DFT results

formula, space group, system, theory, surface energy [J/m2]
(11-1)-oriented monoclinic AsCsS surface, "C2/m, #12", -, r²SCAN+rVV10, 0.20
(11-20)-oriented hexagonal Pb2Pd3Sb surface, "P6_3/mmc, #194", -, DFT-PBEsol, 0.92
(120)-oriented orthorhombic Ge3MnNi2 surface, "Pnma, #62", -, DFT (r2SCAN), 1.24
(10-17)-oriented rhombohedral CMo2Tc surface, "R-3m, #166", -, DFT (r2SCAN), 2.15
(101)-oriented triclinic Cr2O5Si surface, "P-1, #2", -, DFT (r2SCAN), 1.72
(11-20)-oriented hexagonal AuKTe surface, "P6_3/mmc, #194", -, DFT (r2SCAN), 0.27
(110)-oriented monoclinic F6GeTi surface, "Cc, #9", -, DFT (r2SCAN), 0.15
YMnFe4, F-43m, (111) surface, DFT (r2SCAN), 1.68